First-principles data

## α-quartz SiO2(0001) with 9.7 geminal silanols per nm², etch step (*O)SiF3 + PF3(g) → *OPF2 + SiF4(g) (PF3 breaking the last Si-O back bond; once the site has reacted with 1 HF), 1.44 nm² cell
rev-vdW-DF2//r2SCAN+rVV10 results
remark: r2SCAN+rVV10 missed its lab check on barriers
activation barrier (from the adsorbed state): 2.33 eV
transition-state energy (relative to the separated reactants): 2.17 eV
reverse barrier (from the adsorbed products): 2.07 eV
overall barrier (largest rise from any state to a later one, desorption included): 2.33 eV

## Ge(111), with one H on each top Ge atom, etch step (*Ge)SiH3 + HCl(g) → *GeH + SiH3Cl(g) (HCl breaking the last Si-Ge back bond), 1.25 nm² cell
rev-vdW-DF2//r2SCAN+rVV10 results
remark: r2SCAN+rVV10 missed its lab check on barriers
activation barrier (from the adsorbed state): 1.26 eV
transition-state energy (relative to the separated reactants): 1.08 eV
reverse barrier (from the adsorbed products): 1.68 eV
overall barrier (largest rise from any state to a later one, desorption included): 1.26 eV

## bare Si(100), with buckled dimers (p(2×2)), reaction SiH(NMe2)3 → SiH(NMe2)2* + NMe2* (dissociative adsorption), 1.18 nm² cell
HSE06-D3(BJ)//r2SCAN+rVV10 results
remark: r2SCAN+rVV10 missed its lab check on barriers
activation barrier (from the adsorbed state): 0.63 eV
transition-state energy (relative to the separated reactants): -1.70 eV

## hydroxylated HfO2(-111) of the monoclinic phase, with 2.3 terminal and 2.3 bridging OH groups and 2.3 H2O per nm², reaction O-H* + MoO2Cl2 → O-MoO2Cl* + HCl (first ligand exchange), 1.31 nm² surface cell
RPBE//r2SCAN+rVV10 results
remark: r2SCAN+rVV10 missed its lab check on barriers; other bonds change too; the saddle covers only part of the step
activation barrier (from the adsorbed state): 0.40 eV
transition-state energy (relative to the separated reactants): 0.32 eV
reverse barrier (from an intermediate): 0.58 eV
overall barrier (largest rise from any state to a later one, desorption included): 0.40 eV